DFT results

Q: What does DLPNO-CCSD(T)/CBS//B3LYP-D4 plus ωB97M-V/SMD solvation with no outer waters give for the aqueous complexation reaction [In(H2O)6]³⁺ + C3H6NO3⁻ = [In(C3H6NO3)(H2O)4]²⁺ + 2 H2O (ligand, in any protonation state: L-serinate) (remark: the same calculation in ωB97M-V/SMD missed its lab check; the method's mean absolute error on like measurements is 9.5 log units)?
A: The log₁₀ K_bind (25 °C) is 20.7.